Simulation summary

The model's only N atom bonded to two Si in the amorphous Si3N4 in a stack of Si₃N₄/Al₀.₂₅Ga₀.₇₅N (polar faces) was studied in PBEsol on HSE06 geometries (remark: atoms' shifts narrowly missed their lab check; one small model of the interface; includes this model's interface dipole), where its initial-state N 1s binding-energy shift (relative to the mean line inside the Al0.25Ga0.75N) equals -1.31 eV.
The model's only N atom bonded to three Al and one H in the Al0.25Ga0.75N in a stack of Al2O3 on Al0.25Ga0.75N(0001) was studied in PBEsol on HSE06 geometries (remark: atoms' shifts narrowly missed their lab check; one small model of the interface; the glass has partly ordered), where its initial-state N 1s binding-energy shift (relative to the mean line inside the Al0.25Ga0.75N) equals -0.24 eV.